DFT results

InCdScO4 (Imma) (+3% uniaxial strain along [100]) was studied in GGA-PBE, where its electron effective mass m* equals 0.25 m_0.